Calculated properties

Calculations on polar orthorhombic (Pca21) HfO2 with Al on 6.25% of the cation sites and F on 3.12% of the anion sites (stress-free, one quasi-random Hf30Al2O62F2 cell, single domain, axis 1 the long one and 3 along the polarization as counted from fluorite) with HSE06 hybrid DFT (remark: not checked against measurements) yield a stiffness matrix element C11 of 311 GPa, a stiffness matrix element C22 of 402 GPa, a stiffness matrix element C33 of 404 GPa, a stiffness matrix element C23 of 132 GPa, a stiffness matrix element C13 of 84 GPa and a stiffness matrix element C12 of 118 GPa.
With transition-state theory on r2SCAN+rVV10, we obtain for the reaction Hf(OtBu)4 → Hf(OtBu)3* + OtBu* (Hf(OtBu)4 = tetrakis(tert-butoxo)hafnium) on a-HfO₂ (6.7 OH/nm²) (in-plane cell area 2.39 nm², pressure of the gas 10 Pa) (remark: this method missed its lab check on sticking probabilities; a higher saddle may lie on the way; an approximate top, which may be no true saddle; one patch of a glass that a learned potential made; with estimated vibrations) a log10(A / s⁻¹) for the reaction from the adsorbed state at 250 °C of 12.7 and a lg(k/s⁻¹) for the reaction starting from the adsorbed state, 250 °C of 3.3.